Calculated properties

NH$_2$- and NH-containing a-Si$_3$N$_4$ in a rearranged atomic configuration, one impact of a neutral 25 eV He atom, incident along the normal, aimed at a point 0.1 Å from the highest Si atom, on a line that passes 0.60 Å from H 0.7 Å above the top and 0.66 Å from N at the top, slab at 0 K, at the moment of the greatest force on the projectile | RPBE on r²SCAN geometries (remark: not checked against measurements; one trajectory, not a mean; a learned potential made the glass) | potential energy V (zero for the slab at rest with the projectile far away) 10.68 eV
bilayer of MoSiGeN4 (N-Si-N-Mo-N-Ge-N from the bottom) on MoSi2N4 in AbBcBbA CaAbAaC stacking, site order bottom to top, uppercase = anion, coherently strained layers | DFT (LDA) (remark: not checked against measurements) | energy of the valence band top measured from the vacuum level above -6.020 eV | conduction-band minimum (CBM) measured from the upper-surface vacuum level -4.634 eV
ordered Mg$_{0.5}$Zn$_{0.5}$Se [P$\bar{4}$m2], interstitial Ta, atomically ordered alloy, growth limit most favourable to defect formation, tantalum chemical potential of -0.11 eV measured from the element | r²SCAN+rVV10 with HSE06 band edges (remark: a lower state may be missing; the defect may not keep this charge in a larger cell; an unsure finite-size correction; not checked against measurements) | formation energy at the VBM for charge state +5 0.10 eV
dried a-SiO$_2$ with strained, exposed Si atoms and 1.4 free OH groups per nm², N atom (bonded to 2 C and Zr, and to Si of the surface; one of 2 alike) of intact adsorbed ZrCp(NMe2)3, 0.69 nm⁻² coverage | PBEsol ΔSCF on r²SCAN+rVV10 geometries (remark: not checked against measurements; one small patch, and a learned potential made the glass; the surface is metastable, as it has a lower form; partly dissociated, with a bond stretched by over 18%; at best metastable, as a reacted form is lower) | N 1s core-level shift (CLS) vs. gas-phase CpZr(NMe2)3 N bonded to 2 C and Zr, mean of 3 alike atoms 2.16 eV
gaseous WF5(NiPr2), name: (diisopropylamido)pentafluorotungsten | ωB97X-D3(BJ) | largest angle subtended at W by F and N 176 deg
nitrogen dangling bond with two Al neighbours and one Ga neighbour plus an added F atom, near the interface of Si$_3$N$_4$ grown on the polar faces of Al$_{0.25}$Ga$_{0.75}$N, 1.0 Å into the Al$_{0.25}$Ga$_{0.75}$N from its (000$\bar{1}$) nitrogen-face interface with Si$_3$N$_4$ (interface 2) | DFT-r2SCAN (remark: one site in one model; a lower structure may be missing; the passivant doesn't stay bonded at the defect; the defect moves or rebonds away from this site; its depth differs with its charge; the same calculation in HSE06 missed its lab check) | -1/-2 trap level above the Al$_{0.25}$Ga$_{0.75}$N valence band edge 1.56 eV
clean Cu(111) surface, C atom (in CO; bonded to O, and to 3 Cu of the surface) of the adsorbed product of the step CCTBA → CO* + C11H10Co2O5* (CCTBA dissociates at its Co-C bond), 1.14 nm⁻² coverage | r²SCAN on r²SCAN+rVV10 geometries (remark: the product may have lower forms) | Bader charge on C in the ground state 0.71 e | Bader atomic charge q(C) in the core-hole final state, hole charge counted 0.01 e | adsorbate's uptake of Bader electrons in response to core ionisation (overstates the charge transfer) 1.18
Ge-doped layered hexagonal ZnO with charge-compensating cation vacancies (Ge on 4.17%, vacancies on 4.17% of cation sites), layers held flat, zero external stress, random alloy modelled by one Zn$_{44}$Ge$_2$O$_{48}$ SQS | r²SCAN+rVV10 | volume per cation site 22.29 Å3 | c-to-a ratio 1.301
IrSi [Pnma], Zn migration by the vacancy mechanism, on Si's site, paired with a vacancy of Si, axes b < a < c | PBEsol on r²SCAN geometries (remark: not checked against measurements) | solute–vacancy binding energy (positive = attractive) 0.13 eV
silicon oxycarbide (amorphous, 9 at% C, 0 at% H, model formula Si$_{42}$C$_{10}$O$_{64}$), reaction Si-C + CH3OH → Si-OCH3 + H-C of one molecule with one Si-C bond, at one 1.95 Å bond picked as typical, with the attacked Si bonded to 2 O and 2 C, and the leaving C to 4 Si at angles of 96°, 103° and 127° to the bond, before the molecule comes | r²SCAN+rVV10 (remark: the glass is a bond-switching model) | Bader charge on the attacked Si atom 2.98 e | AIM charge on the departing carbon atom -2.60 e
amorphous 1:1:2 indium-gallium-zinc oxide, O atom (bonded to 2 Ga and 1 Zn; 3.37 Å from the defect) at interstitial H (charge -1; as H on metal; nearest metals Zn at 1.7 Å, Ga at 1.7 Å, Zn at 2.6 Å, Ga at 3.2 Å and In at 3.3 Å) | DFT-r2SCAN (remark: not checked against measurements; a learned potential made the glass; usually not the lowest form at this charge; includes a lasting rearrangement of the glass; without the cell's charged background, about 0.2 eV higher per unit of positive charge; with the core hole its sign may differ) | initial-state O 1s binding energy relative to the average for oxygen in the defect-free film 0.01 eV | initial-state O 1s core-level shift (CLS) from the same atom's binding energy in the pristine structure -0.56 eV
amorphous In-Ga oxide (In:Ga = 3:1), In atom (bonded to 5 O at 2.05 to 2.26 Å), defect-free, quenched sample 8 | HSE06 on r²SCAN geometries (remark: such values missed their lab check, which had only other elements; a learned potential made the glass) | ¹¹⁵In nuclear quadrupole coupling constant (C_Q) -121 MHz
outward diffusion of S at the Ta(110) surface, 1.6 S atoms/nm², from its most stable site up to 2.15 Å deep to that on the surface | r²SCAN+rVV10 on rescaled rev-vdW-DF2 geometries (remark: not checked against measurements; a host atom moved far off its site; the saddle leads to a state with a displaced host atom) | energy barrier for the entire pathway, neglecting zero-point vibrational energy 0.30 eV
second transition state in the aqueous cleavage of the Ge-O bond of Ge(OH)3-OSiH3 (a cluster model of SiGe's oxide) by HF2⁻, 6 further explicit waters, etchant at 1 mol/L, associative path; at this point: Ge-O breaks and H transfer | B3LYP-D4/C-PCM | length of the Ge–O bond to the leaving group 2.479 Å | unsigned wavenumber of the imaginary mode 98 cm⁻¹
surface reaction SiHCl$_3$_ad → SiCl$_3$_ad + H_ad on Si-terminated MoSi$_2$(112) (tetragonal phase) in the presence of 16.9 coadsorbed F per nm², 1.24 nm² surface supercell | RPBE//rev-vdW-DF2 (remark: the surface itself rearranges; the layer rearranges into a higher form than its reference, and a lower one may exist; the layer has a lower arrangement that the search missed; may include a further rebuilding of the surface; further bonds break past the saddle) | reverse activation barrier from the separately adsorbed products 2.40 eV
gaseous SbMe2(tBu), name: (tert-butyl)dimethylantimony | G0W0@ωB97X-D3(BJ)//ωB97X-D3(BJ) (remark: not checked against measurements) | binding energy of occupied level 8 counted down from the HOMO, degenerate levels counted once 14.5 eV | binding energy of occupied level 9 counted down from the HOMO, degenerate levels counted once 15.0 eV | binding energy of occupied level 10 counted down from the HOMO, degenerate levels counted once 15.1 eV | binding energy of occupied level 11 counted down from the HOMO, degenerate levels counted once 16.5 eV | binding energy of occupied level 12 counted down from the HOMO, degenerate levels counted once 18.3 eV | binding energy of occupied level 13 counted down from the HOMO, degenerate levels counted once 22.1 eV
aqueous scission of the Si-Si bond in SiF$_2$-Si by water, assisted by NH$_3$, on the edge of a 10-atom silicon cage terminated with H, a cluster model of Si (100), 3 additional explicit water molecules, 1 M etchant, associative mechanism | PBE0-D3(BJ)/SMD//B3LYP-D4 (remark: this method missed its lab check) | Gibbs energy of activation at 25 °C taken as the largest increase from the reactants or any preceding minimum 38.0 kJ/mol | base-10 logarithm of the per-bond Eyring rate in s⁻¹ at 25 °C and an etchant concentration of 1 mol L⁻¹ 6.1
LaF3(0001), ligand transfer F* + BCl3 → Cl* + BFCl2, which hands Cl to a top La atom (originally bonded to 9 F), 1.33 nm² cell | HSE06-D3(BJ)//r²SCAN+rVV10 (remark: r2SCAN+rVV10 missed its lab check on barriers; a more strongly bound state lies off this path) | E$_a$,overall (largest rise from any state to a later one, incl. desorption) 0.58 eV
ordered Mg$_{0.25}$Zn$_{0.75}$Se [P$\bar{4}$3m], substitutional N on the Se site, ordered alloy | r²SCAN with HSE06 band edges + a polaron self-interaction correction (remark: such peaks were too low in GaN; this method missed its lab check on levels) | PL peak position for radiative electron capture by the 0 charge state 1.61 eV
gaseous FeCl(CO)4, name: tetracarbonylchloroiron | binary-encounter-Bethe (BEB) theory on G0W0 levels//ωB97X-D3(BJ) (remark: not checked against measurements) | electron-impact total ionization cross section (TICS) at 70 eV 18.2 Å² | electron-impact total ionization cross section (TICS) at 100 eV 18.7 Å² | electron-impact total ionization cross section (TICS) at 200 eV 16.2 Å² | electron-impact total ionization cross section (TICS) at 500 eV 10.3 Å² | electron-impact total ionization cross section (TICS) at 1000 eV 6.43 Å²
anatase TiO2 with 1 In for Ti and 1 F for O in 16 formula units, lowest arrangement found, stress-free | r²SCAN+rVV10 (remark: this method missed its lab check; these methods wrongly put other TiO2 phases below rutile) | relative energy (rutile = 0) 22.3 meV per formula unit
Y$_2$O$_3$(111) (bixbyite, fluorinated, bridging F at 3.1 nm⁻²), C atom (in C2H5S; bonded to 3 H and C) of reacted EtSH (split into C2H5S (on Y) and H (on O)), 0.52 nm⁻² coverage | r²SCAN+rVV10 (remark: other products may be lower) | bond length d(C-H) 1.09 Å | C–C bond length 1.52 Å | height above the topmost non-hydrogen atom of the adsorbate-free surface 2.6 Å
amorphous Ga-Zn-O with Ga:Zn = 1:2, Ga atom (bonded to 4 O; 3.97 Å from the defect) at an O vacancy holding one H (charge -1; as H on metal; the missing O was bonded to 3 Ga; nearest metals Ga at 1.5 Å, Ga at 1.9 Å, Ga at 2.0 Å, Zn at 2.5 Å and Zn at 3.4 Å) | DFT-r2SCAN (remark: not checked against measurements; a learned potential made the glass; it may ionize in a larger cell; metals trap two of the electrons, and in HSE06 such forms are almost never as stable as charge +1; without the cell's charged background, about 0.2 eV higher per unit of positive charge; with the core hole its sign may differ) | initial-state Ga 1s binding energy relative to the average for gallium in the defect-free film 0.32 eV | initial-state Ga 1s core-level shift (CLS) from the same atom's binding energy in the pristine structure -0.19 eV
amorphous 2:1:3 indium-gallium-zinc oxide, O atom (bonded to 3 In and 1 Zn; 3.56 Å from the defect) at an O vacancy (charge 0; the missing O was bonded to 3 In and 1 Zn; nearest metals In at 1.9 Å, Zn at 2.3 Å, In at 2.4 Å, In at 2.5 Å and Zn at 2.8 Å) | HSE06 on r²SCAN geometries (remark: such values missed their lab check; a learned potential made the glass; it may ionize in a larger cell) | ¹⁷O quadrupolar coupling constant C_Q 2.65 MHz
bare Ir(111), O atom (in C5H7O2; bonded to C, and to Ir of the surface; O-C 1.26 Å, O-surface Ir 2.16 Å) of the adsorbed product of the step Cu(acac)2 → Cu(acac)* + acac*, coverage 0.98 per nm² | PBEsol ΔSCF on r²SCAN+rVV10 geometries (remark: its lab check passed, but had no case like this; the product may have lower forms) | O 1s binding energy (referenced to the Fermi level, calibrated to one measured line) 531.10 eV
hafnium(IV) silicate [I4$_1$/amd], B–N complex (B$_\text{Si}$–N$_\text{O}$), charge -1, spin 1/2, about Cs symmetry, nucleus: B with 3 O at 1.50 to 1.51 Å and 1 N at 1.55 Å, part of the defect, 1.55 Å from the atom with the most spin | r²SCAN on HSE06 geometries | nuclear quadrupole coupling constant of ¹¹B -0.64 MHz | Voronoi spin population of the atom -0.004 electrons
cleavage of the Si–N bond of the silicon nitride cluster model SiF$_3$-NHSiH$_3$ by HF in aqueous solution, 2 additional explicit water molecules, 1 M etchant, associative mechanism | r²SCAN-D4/SMD//B3LYP-D4 (remark: this method missed its lab check; the change with temperature is unreliable; rough, as its top isn't a saddle; ωB97M-V's Si-N barriers are far below those from measured etch rates) | base-10 logarithm of the per-bond Eyring rate in s⁻¹ at 80 °C and an etchant concentration of 1 mol L⁻¹ 6.9
Hf$_{0.5}$Zr$_{0.5}$O$_2$ + 6.25 at.% Mg (cation basis), orthorhombic Pbca, antipolar, with 3.12% of O sites empty to balance the dopant charge, coherent with the (111) plane of the polar phase at 0% biaxial strain, in its own most stable orientation, one SQS supercell (Hf$_{15}$Zr$_{15}$Mg$_2$O$_{62}$) | DFT-r2SCAN (remark: not checked against measurements) | energy relative to the polar o-phase (Pca2_1) film -9.2 meV per formula unit
gaseous HfCl3(NCO), name: trichloro(isocyanato)hafnium | CCSD(T)//ωB97X-D3(BJ) (remark: not checked against measurements) | vertical ionization energy 11.55 eV | adiabatic IE 11.12 eV | vertical EA 0.47 eV | AEA 1.19 eV | vertical detachment energy of the anion 2.35 eV
amorphous In-Ga oxide (In:Ga = 2:1), O atom (neighbours Ga at 1.97 Å (which has 6 O), In at 2.06 Å (5 O), In at 2.22 Å (6 O), Ga at 2.30 Å (5 O); 2.05 Å from the defect) at an O vacancy (charge +2; the missing O was bonded to 2 In and 1 Ga; nearest metals In at 2.2 Å, In at 2.2 Å, Ga at 2.9 Å, In at 3.1 Å and Ga at 3.2 Å) | r²SCAN with a full core hole (remark: such values missed their lab check; a learned potential made the glass) | O K-edge onset energy relative to that of the same atom in the defect-free cell -0.86 eV | change in oxygen K-edge X-ray absorption centroid energy from that of the same atom without the defect -0.47 eV
normal Si-Si bond with added nitrogen near the Si(001)/SiO$_2$ interface in model 3, distance from interface 1 into the Si: 1.6 Å | DFT-HSE06 (remark: one site in one model; its rebonding leaves an atom further out short of a bond; not checked against measurements) | binding energy E$_b$ referenced to an isolated N atom, positive for a bound state, with the defect charge unchanged at 0 5.60 eV | energy required to remove N as a free atom with E$_F$ at the bottom of the Si conduction band 6.01 eV
cubic zinc monosulfide, Ag–vacancy complex (Ag$_\text{Zn}$–V$_\text{Zn}$), charge -1, atom: S with 1 S at 2.15 Å and 2 Zn at 2.38 Å, 1.8 Å from the defect | r²SCAN ΔSCF (remark: such values missed their lab check, which had only other elements) | change in sulfur 2p binding energy from its perfect-crystal value 0.33 eV | initial-state component of the sulfur 2p XPS chemical shift, referenced to the defect-free host 0.43 eV | final-state contribution to the S 2p core-level shift relative to the perfect crystal -0.10 eV